Simulation summary

[PBEsol] rutile TiO2 with 2 Sc for Ti and 1 W for Ti in 16 formula units, lowest arrangement found, stress-free, space group Cm, the ideal rutile cell's axes a ≤ b, single domain at 0 K and fixed strain (remark: the same calculation in r2SCAN+rVV10 missed its lab check; the rutile cell can't hold a distortion that may lower it; functionals disagree on how polar it is; undoped rutile TiO2 comes out much too soft): effective k value along b over ±1 MV/cm = 204, field-induced polarization at 1 MV/cm along the b axis, for the stiffer field polarity = 17.23 μC/cm², stored energy density at 1 MV/cm along the b axis for the stiffer field polarity = 7.59 J/cm³, b-axis polarization induced by a 1 MV/cm field of the softer polarity = 18.66 μC/cm², energy stored per unit volume in a 1 MV/cm field along the softer of the ±b directions = 8.65 J/cm³
[PBEsol] Ruddlesden-Popper phase Ca5Hf4O13, strain-fixed, single-domain Cmc2_1 at 0 K, stress-free, a ≤ b in the ideal Ruddlesden-Popper setting (remark: not checked against measurements): relative permittivity εr in the c direction from the D–E chord between ±1 MV/cm = 25.7, electric-field-induced polarisation in the c direction at 1 MV/cm = 2.19 μC/cm², energy stored per unit volume in a 1 MV/cm field parallel to c = 1.09 J/cm³
[PBEsol] perovskite SrZrO3 containing 1 Sr vacancy and 2 interstitial H per 8 formula units, lowest-energy configuration found, zero stress, space group Pm, pseudocubic axes a ≤ b ≤ c, single-domain response at 0 K and constant strain (remark: not checked against measurements; the cell is polar, so this may be a frozen ferroelectric's response): effective k value along b over ±1 MV/cm = 35.4, change in polarization along b on applying 1 MV/cm = 3.05 μC/cm², ESD at 1 MV/cm along b = 1.52 J/cm³
[PBEsol] perovskite (BaZrO3)_8 cell with 1 O missing and Ca occupying 1 of the Zr positions, lowest-energy configuration found, zero stress, space group Pm, pseudocubic axes a ≤ b ≤ c, single-domain response at 0 K and constant strain (remark: not checked against measurements; the cell is polar, so this may be a frozen ferroelectric's response): a-axis large-signal dielectric constant κ for a ±1 MV/cm field swing = 50.0, ΔPa at E = 1 MV/cm (stiffer polarity) = 4.27 μC/cm², energy-storage density W at E = 1 MV/cm (E ∥ a, stiffer sense) = 2.13 J/cm³, polarization change ΔP along a under 1 MV/cm applied in the dielectrically softer sense = 4.40 μC/cm², energy storage density (ESD) at 1 MV/cm in the softer of the ±a directions = 2.21 J/cm³